| compound | space group | case | experimental value | functional | remark | result |
|---|---|---|---|---|---|---|
| Na2NiAs2 | Cmcm | - | - | PET-OMat-S (machine-learned potential) | without LO-TO splitting | highest optical phonon frequency at Γ 332 cm^-1 |
| ScGeSbS4 | Cmme, #67 | - | - | PET-OMat-S (machine-learned potential) | - | bulk elastic modulus 62 GPa |
| Cd3S2Te | P3m1, #156 | - | - | Stillinger-Weber (force field) | - | V/N 27.6 Å3/atom |
| B27 TiSi | - | - | - | DFT-PBEsol | - | average DOS within approximately ±0.2 eV of the Fermi level 0.296 states/eV per atom |
| NiAl7 | I4/mmm, #139 | ε_biax = +2.4% in the (001) plane | - | DFT-PBE | - | average DOS within approximately ±0.2 eV of the Fermi level 0.326 states/eV per atom |
| LaAlO3 | I4/mcm, #140 | ε_biax = +1% in the (001) plane | - | PET-MAD-S 1.6+D3(BJ) (machine-learned potential) | - | energy relative to the unstrained structure 2.508 meV atom⁻¹; half-trace of the in-plane stress tensor (compression negative) 3.684 GPa |
| Cd2AsI | P3m1, #156 | - | - | PBEsol+D3(BJ) | - | V/N 31.3 Å3/atom |
| InAlBi2 | R-3m | - | - | DFT-PBE | - | formation energy per atom 0.12 eV atom⁻¹ |
| Ru3Co2Al5 | P2/m, #10 | - | - | revPBE | doubtful: it includes the strain energy of another functional's geometry | formation energy per atom -0.61 eV atom⁻¹ |
| Y3ScO6 | R-3, #148 | - | - | DFT-PBE | - | V/N 14.4 Å3/atom |
| Pb2ZrTiO6 | R3m, #160 | - | - | DFT (LDA) | doubtful: it includes the strain energy of another functional's geometry | formation energy per atom -2.68 eV atom⁻¹ |
| Ge2Ga2S5 | P-3m1, #164 | - | - | rev-vdW-DF2 | - | V/N 19.3 Å3/atom |
| hexagonal WO3 | P6/mmm | -3% biaxial strain in the (10-10) plane, other dimensions held | - | DFT-PBEsol | - | energy relative to the unstrained structure 50.59 meV atom⁻¹; half-trace of the in-plane stress tensor (compression negative) -18.29 GPa |
| TiW | Pm-3m, #221 | [111] axis strained uniaxially by -1.2% | - | SevenNet-0 (machine-learned potential) | - | lowest optical phonon frequency at Γ (imaginary shown as negative) 161.2 cm^-1 |
| Ti2NbTaSi4 | Pmmm, #47 | +1.6% (010) biaxial strain, out-of-plane dimension fixed | - | DFT-PBE | - | mean nearest-neighbor separation 2.624 angstrom; distance from silicon to the closest atom in its first coordination shell 2.607 angstrom; distance from Si to its farthest first-shell neighbor 3.003 angstrom |
| PbSn2C3 | P3m1 | -2% uniaxial strain along [0001] | - | SevenNet-0 (machine-learned potential) | - | energy relative to the unstrained structure 4.286 meV atom⁻¹; axial stress under uniaxial loading (tensile positive) -4.082 GPa |
| ZrSnSSe3 | P3m1, #156 | ε_biax = +2.4% in the (0001) plane | - | r2SCAN+D3(BJ) | - | theoretical lowest direct band-gap energy E_dir 1.374 eV |
| LaY | R3m, #160 | ε_biax = -1.5% in the (0001) plane | - | DFT-PBEsol | - | average DOS within approximately ±0.2 eV of the Fermi level 1.425 states/eV per atom; energy relative to the unstrained structure 4.092 meV atom⁻¹; half-trace of the in-plane stress tensor (compression negative) -1.343 GPa |
| rock-salt LuS | Fm-3m | - | - | PET-OMAD-S (machine-learned potential) | - | longitudinal sound velocity vl (polycrystalline) 4.160 km/s; polycrystalline transverse sound velocity 1.850 km/s; elastic-constant Debye temperature TD 233.9 K |
| AuAg2In | Fm-3m, #225 | under an applied pressure of 12 GPa | - | DFT-PBE | - | V/N 17.2 Å3/atom |
| Ga5AlSb6 | P31m | - | - | DFT (LDA) | - | formation energy per atom -0.15 eV atom⁻¹ |
| V2NbMoO8 | Cmmm, #65 | ε_biax = +1% in the (100) plane | - | DFT-PBE | - | net magnetic moment μ 0.35 Bohr magnetons per atom |
| CrPtSe2 | P-3m1, #164 | - | - | DFT-PBE | - | average DOS within approximately ±0.2 eV of the Fermi level 0.704 states/eV per atom; mean Fermi speed 4.299 10⁵ m/s; spin polarization near EF 22.66 %; maximum local spin moment 3.049 Bohr magnetons |
| HfZrO4 | Pc, #7 | - | - | DFT-r2SCAN | doubtful | hole conductivity effective mass (directional harmonic mean) 2.553 mₑ |
| zinc-blende ZnSe | F-43m | -1% uniaxial strain along [111] | unstrained ZnSe (zincblende, F-43m): static permittivity = 9.2 | DFT-PBEsol | doubtful | low-frequency dielectric constant 10.2 |
| theta-Al2O3 | - | under an applied pressure of 10 GPa | - | DFT-PBEsol | - | electron effective mass 0.39 mₑ |
| ThCr2Si2-type BaRu2As2 | - | ε_biax = -0.75% in the (001) plane | - | DFT-PBEsol | - | average DOS within approximately ±0.2 eV of the Fermi level 0.382 states/eV per atom |
| Ti2N2O | Cmc21, #36 | - | - | DFT-PBE | doubtful | mean nearest-neighbor separation 1.859 angstrom |
| Sr3Zr2NbO9 | P-3m1, #164 | [11-20] axis strained uniaxially by +2.25% | - | DFT-r2SCAN | - | V/N 14.0 Å3/atom |
| rock-salt VC | Fm-3m, #225 | - | - | DFT (LDA) | - | bulk elastic modulus 350 GPa |
| PtTa4C4Sn | P3m1, #156 | under an applied pressure of 1.5 GPa | - | DFT-PBEsol | - | lattice parameter along the a axis 3.570 angstrom; lattice parameter c 14.00 angstrom; ρ 11.67 g/cm^3; mean nearest-neighbor separation 2.132 angstrom; distance from platinum to the closest atom in its first coordination shell 2.516 angstrom; distance from Pt to its farthest first-shell neighbor 2.657 angstrom |
| rutile MgF2 | - | with the lattice vectors of CoF2 | - | DFT-PBEsol | - | mean nearest-neighbor separation 1.999 angstrom; average distance from the Mg site to its 6 nearest neighbors 2.022 angstrom |